At the HSE06 level, S on O's site in monoclinic ZrO2 (space group P21/c) (charge +1, spin 1/2, on the O site with 3 Zr at a mean 2.09 Å, about C1 symmetry, nucleus: O with 3 Zr at 2.08 to 2.16 Å, 2.6 Å from the atom with the most spin) (remark: this charge is never the stable one) shows an atomic p spin population ρ_p (PAW sphere) of 0.020 electrons.
According to HSE06, a fluorine atom occupying an oxygen lattice site next to a titanium atom occupying a hafnium lattice site in ferroelectric orthorhombic HfO2 (charge -1, spin 1, on the O site with 3 Hf at a mean 2.10 Å, about C1 symmetry, nucleus: O with 3 Hf at 2.10 to 2.16 Å and 1 Ti at 2.16 Å, 2.16 Å from the atom with the most spin) (remark: the electron may be partly the host's own) has an atomic p spin population ρ_p (PAW sphere) of 0.002 electrons.
At the HSE06 level, a scandium atom occupying an aluminum lattice site next to a hydrogen interstitial defect in w-AlN (charge 0, spin 1/2, about Cs symmetry, nucleus: N with 3 Al at 1.86 to 1.87 Å and 1 Sc at 2.05 Å, 2.44 Å from the atom with the most spin, mean of 2 alike) (remark: this charge is never the stable one) shows an atomic p spin population ρ_p (PAW sphere) of 0.027 electrons.
At the HSE06 level, an iron atom occupying a gallium lattice site next to an indium atom occupying a gallium lattice site in beta-Ga2O3 (space group C2/m, #12) (charge +1, spin 2, on the Ga site with 6 O at a mean 2.00 Å and the Ga site with 6 O at a mean 2.00 Å, about C1 symmetry, nucleus: O with 2 Ga at 1.84 Å and 1 Fe at 1.97 Å, 1.97 Å from the atom with the most spin) (remark: the ground state is unsure) shows an atomic p spin population ρ_p (PAW sphere) of 0.113 electrons.
At the HSE06 level, Cl on O's site next to interstitial O in α-Al2O3 (space group R-3c) (charge 0, spin 1/2, about C1 symmetry, nucleus: O with 4 Al at 1.82 to 2.02 Å, 3.95 Å from the atom with the most spin) (remark: this charge is never the stable one) shows an atomic p spin population ρ_p (PAW sphere) of 0.028 electrons.